First-principles data

Formula	Symmetry	System	Method	Remark	Result
tetragonal Os$_2$YSi$_2$	I4/mmm, tetragonal	(100) face, 6.2-Å-thick slab	DFT-LDA	-	calculated band gap 0.0 eV
tetragonal In$_4$AuPd$_5$	P4/mmm, tetragonal	neutral missing Au atom (V$_{Au}$), 40-atom supercell	r2SCAN+D3(BJ)+SOC	-	density of states within about 0.4 eV of the Fermi level 0.318 states/eV per atom
HSbS2	P-1	neutral Sb-on-S antisite (next to 1 H), 32-atom cell, from the pure elements	r2SCAN+D3(BJ)	-	formation energy 2.1 eV
hexagonal Al$_3$RuTa$_2$	P6$_3$/mmc, hexagonal	(10-10) face, 13.3-Å-thick slab	r2SCAN meta-GGA	-	mean distance to the nearest neighbour 2.614 Å; distance between the film's outermost nuclei 12.15 Å; shortest distance between two atoms 2.464 Å
monoclinic AlGa$_3$N$_3$As	Pm, monoclinic	-	PET-OMAD-S (machine-learned potential)	-	formation energy -0.5 eV/atom
AuAg2	I4/mmm	Cu substituting for Ag, 1 in 18	r2SCAN meta-GGA	-	substitution energy 0.4 eV
tetragonal NbScSi	P4/nmm, tetragonal	-	r2SCAN+rVV10	doubtful: it includes the strain energy of another functional's geometry	formation energy -0.7 eV/atom
TaW6Al	P4/mmm	neutral Al vacancy, 32-atom cell, from the pure elements	HSE06 hybrid DFT	doubtful: it includes the strain energy of another functional's geometry	formation energy 3.6 eV
NbMo3	P4/mmm	neutral Mo vacancy (next to 8 Mo), 32-atom cell	r2SCAN meta-GGA	-	mean outward shift of the defect site's first shell of neighbours -0.005 Å; largest shift of a host atom 0.021 Å
rhombohedral Nb$_3$ZrC$_3$	R3m, rhombohedral	(11-20) face, 4.7-Å-thick slab	HSE06 hybrid DFT	-	work function 3.4 eV
tetragonal NiIr$_3$Sc$_4$	I4/mmm, tetragonal	Ru dopant on an Ir site (Ru$_{Ir}$) (site 1 of 2), site fraction 1/12	DFT-LDA	doubtful: it includes the strain energy of another functional's geometry	substitution energy 0.8 eV
tetragonal NiV	P4/nmm, tetragonal	(101) face, 10.3-Å-thick slab	DFT (PBEsol)	-	work function 4.8 eV